- CsNa2Bi [Pmmn]: r2SCAN+rVV10 shifted to the HSE06 gap refractive index at long wavelengths 2.88, electronic permittivity 8.30, refractive index at 589 nm 3.53, birefringence at long wavelengths 0.172, birefringence at 589 nm 0.392, onset of direct absorption at 1 per μm 0.74 eV
- Na3Li3Cr2F12 [Ia-3d, #230]: r2SCAN+U shifted to the HSE06 gap refractive index at long wavelengths 1.42, electronic permittivity 2.02, refractive index at 589 nm 1.43, Abbe number 78, onset of direct absorption at 1 per μm 6.14 eV, computed onset above band gap 0.12 eV
- SrMgPaN3 [P2_1/m, #11]: r2SCAN shifted to the HSE06 gap refractive index at long wavelengths 2.36, electronic permittivity 5.55, refractive index at 589 nm 2.48, birefringence at long wavelengths 0.205, birefringence at 589 nm 0.244, Abbe number 14
- Na2AuBi [Cmcm, #63]: r2SCAN+rVV10 shifted to the HSE06 gap refractive index at long wavelengths 4.32, electronic permittivity 18.6, refractive index at 589 nm 3.25, birefringence at long wavelengths 2.142, birefringence at 589 nm 1.137, onset of direct absorption at 1 per μm 0.82 eV
- CaB2O4 [Cc, #9]: r2SCAN shifted to the HSE06 gap refractive index at long wavelengths 1.68, electronic permittivity 2.82, refractive index at 589 nm 1.69, birefringence at long wavelengths 0.034, birefringence at 589 nm 0.035, Abbe number 74
- C16H10N4O8Zn2 [P2_1/c, #14]: r2SCAN+rVV10 shifted to the HSE06 gap refractive index at long wavelengths 1.77, electronic permittivity 3.13, refractive index at 589 nm 1.84, birefringence at long wavelengths 0.425, birefringence at 589 nm 0.521, Abbe number 13
- Cs2CoSe2 [Ibam, #72]: r2SCAN+rVV10 shifted to the HSE06 gap refractive index at long wavelengths 2.02, electronic permittivity 4.06, refractive index at 589 nm 2.10, birefringence at long wavelengths 0.150, birefringence at 589 nm 0.199, Abbe number 15
- Ag3NbS4 [P-43m, #215]: r2SCAN+rVV10 shifted to the HSE06 gap refractive index at long wavelengths 2.34, electronic permittivity 5.49, refractive index at 589 nm 2.52, Abbe number 8.5, onset of direct absorption at 1 per μm 2.91 eV, computed onset above band gap 0.35 eV